{"formula": "NiRuSi4", "sg": "P4/mmm", "xc": "G0W0@r2SCAN", "τe at 2 eV (G₀W₀) [fs]": 15.3, "hot-electron inelastic mean free path at 2 eV calculated with G0W0 [nm]": 7.1, "hot-electron inelastic mean free path at 5 eV calculated with G0W0 [nm]": 2.2, "G0W0 hole lifetime at 2 eV [fs]": 6.3, "inelastic mean free path (IMFP) of 2 eV holes from G₀W₀ [nm]": 2.3}